crystal & system & method & remark & result \\
\hline
RhCl(PF3)(a) → RhCl(a) + PF3(a) on the rhodium (100) surface & - & harmonic transition-state theory on RPBE//rev-vdW-DF2 & an earlier saddle may be higher & log10 of the forward rate constant in s⁻¹ (200 °C) 8.9; log10 of the forward rate constant in s⁻¹ (300 °C) 9.5; log10 of the forward rate constant in s⁻¹ (400 °C) 9.9; log10 of the backward rate constant in s⁻¹ (300 °C, per site at unit coverages) 6.8 \\
reaction Ir(Me-amd)(CO)2* → Ir(CO)2* + Me-amd* on Ir(111) precovered with 15.5 Zn per nm² & 1.61 nm² cell, Me-amd: N,N'-dimethylacetamidinate & harmonic transition-state theory on optB88-vdW//rev-vdW-DF2 & the same calculation in rev-vdW-DF2 missed its lab check on clean surfaces' barriers; DFT didn't follow the whole path; may be too fast, as any rise to the separated fragments isn't counted & log10 of the forward rate constant in s⁻¹ (200 °C) 8.8; log10 of the forward rate constant in s⁻¹ (300 °C) 9.5; log10 of the forward rate constant in s⁻¹ (400 °C) 10.0; log10 of the reaction probability per collision from the gas (300 °C) 0.0 \\
reaction CH3CH2OH* → CH2CH2OH* + H* on Ru(0001) precovered with 0.6 p-cymene per nm² & 1.59 nm² cell, cymene: p-cymene & harmonic transition-state theory on r2SCAN+rVV10//rev-vdW-DF2 & the same calculation in rev-vdW-DF2 missed its lab check on clean surfaces' barriers & log10 of the forward rate constant in s⁻¹ (200 °C) 6.5; log10 of the forward rate constant in s⁻¹ (300 °C) 7.5; log10 of the forward rate constant in s⁻¹ (400 °C) 8.2; log10 of the backward rate constant in s⁻¹ (300 °C, per site at unit coverages) 5.6 \\